| formula | symmetry | functional | remark | result |
|---|---|---|---|---|
| Nb15NaN16 | Fmm2, #42 | DFT-r2SCAN | - | volume 10.7 A^3/atom |
| CrNdB4 | Pbam, #55 | r2SCAN+rVV10 | - | formation energy -0.59 eV/atom |
| Sc2GeTe4 | C2/m, #12 | r2SCAN+rVV10 | - | volume 29.3 A^3/atom |
| As2TeSe2 | R-3m | the study of doping limits (r2SCAN+rVV10, against HSE06's band edges) | - | p-type pinning level E_pin − E_VBM 0.49 eV |
| Al2CaO4 | P2_1, #4 | HSE06 with spin-orbit coupling | - | HSE06 direct–fundamental gap difference including SOC 0.10 eV; spin–orbit lowering of the HSE06 gap E_g 0.00 eV |
| Al2Zn3Ag4 | P-1, #2 | DFT-r2SCAN | - | ρ 8.02 g/cc; energy relative to competing phases 12 meV/atom; cohesive energy 2.60 eV/atom; electronic DOS g(E_F) 0.21 per eV per atom |
| (21-30) AlW2 surface | P-3m1, #164 | DFT-r2SCAN | - | electron work function 4.71 eV |
| LiHoO2 | P21/c | DFT-HSE06 | 4f levels left out | theoretical smallest direct gap 5.71 eV |
| (001) Y2BaO4 surface | Pnma, #62 | r2SCAN+rVV10 | - | VBM depth below vacuum 4.94 eV |
| (100) GaV20Si4C7 surface | Cmm2, #35 | DFT-r2SCAN | - | surface energy γ 2.85 J m⁻² |
| In5Te3 | Cmcm, #63 | r2SCAN+rVV10 | - | ρ 6.71 g/cc; energy relative to competing phases 114 meV/atom; cohesive energy 2.81 eV/atom; electronic DOS g(E_F) 0.32 per eV per atom |
| (2-11) La5Te7 surface | P-1, #2 | r2SCAN+rVV10 | - | surface energy γ 0.50 J m⁻² |
| CeHgV2O8 | I-4m2 | DFT-r2SCAN | the magnetic order is undecided | magnetic moment 0.00 μB/atom |
| Sn2HgMgP4 | I-4, #82 | DFT-r2SCAN | - | ρ 4.83 g/cc; energy relative to competing phases 36 meV/atom; cohesive energy 2.99 eV/atom |
| Zn3RuCa2 | R-3m, #166 | DFT-r2SCAN | - | shear modulus 33 GPa; modulus of elasticity 87 GPa |
| Zr5HfN3 | Cmmm, #65 | DFT-r2SCAN | - | formation energy -1.38 eV/atom |